Simulation summary

We ran optB86b-vdW on the rhombohedral SbAs(0001) surface (R3m) and found that its surface energy is 0.4 J/m².
We ran r2SCAN+rVV10 on the orthorhombic PtCd7Sb16(213) surface (I222) and found that its surface energy is 0.4 J/m².
When the monoclinic Fe3Sn4(20-1) surface (C2/m) is calculated with RPBE, the surface energy is 0.7 J/m².
When the tetragonal SrNd2Al2O7(100) surface (I4/mmm) is calculated with DFT (r2SCAN), the surface energy is 1.5 J/m².
We ran DFT (r2SCAN) on the monoclinic LiSnTe2(22-1) surface (C2/c) and found that its surface energy is 0.3 J/m².
We ran r2SCAN+rVV10 on the orthorhombic Pr3SiS2(105) surface (Immm) and found that its surface energy is 0.9 J/m².
We ran DFT (r2SCAN) on the tetragonal AgCuHgGeTe4(123) surface (I-4) and found that its surface energy is 0.3 J/m².
When the (103) surface of CuHgTe2 (I-42d) is calculated with r2SCAN+rVV10, the surface energy is 0.4 J/m².
When the tetragonal CoNiAl2(110) surface (P4/mmm) is calculated with DFT (r2SCAN), the surface energy is 2.0 J/m².
When the orthorhombic LaPd2Au(100) surface (Pmma) is calculated with DFT (r2SCAN), the surface energy is 1.1 J/m².
When the orthorhombic NbIr5(111) surface (Cmmm) is calculated with DFT (r2SCAN), the surface energy is 3.0 J/m².
When the rhombohedral Ca6N2Te3(32-54) surface (R-3c) is calculated with r2SCAN+rVV10, the surface energy is 0.9 J/m².
When the tetragonal Fe13Ir3(102) surface (P4/mmm) is calculated with DFT (r2SCAN), the surface energy is 2.7 J/m².
We ran DFT (r2SCAN) on the tetragonal Hg4Te3S(102) surface (I-42m) and found that its surface energy is 0.2 J/m².
We ran DFT (r2SCAN) on the monoclinic LiCdGe(10-1) surface (P21/c) (remark: perhaps lowered by a distortion) and found that its surface energy is 0.5 J/m².
When the (310) surface of Sc2InS4 (Fd-3m) is calculated with DFT (r2SCAN), the surface energy is 0.5 J/m².
When the rhombohedral LiNbTeO6(02-21) surface (R3) is calculated with DFT (r2SCAN), the surface energy is 1.2 J/m².
We ran r2SCAN+rVV10 on the cubic Ta3Ga2N(211) surface (P4132) and found that its surface energy is 2.4 J/m².
We ran DFT (r2SCAN) on the (112) surface of MgCdBr4 (I-4) and found that its surface energy is 0.1 J/m².
We ran r2SCAN+rVV10 on the cubic As5Se8(111) surface (F-43m) and found that its surface energy is 0.3 J/m².
We ran DFT (r2SCAN) on the (10-11) surface of LiNi6Ga6 (P6/mmm) (no spin) and found that its surface energy is 1.5 J/m².
We ran r2SCAN+rVV10 on the monoclinic Ra3Sn2S7(10-2) surface (P21/c) and found that its surface energy is 0.6 J/m².
When the hexagonal Nb2PdAl3(10-11) surface (P63/mmc) is calculated with DFT (r2SCAN), the surface energy is 2.3 J/m².
When the cubic HfZr3O(111) surface (Pm-3m) is calculated with DFT (r2SCAN), the surface energy is 1.9 J/m².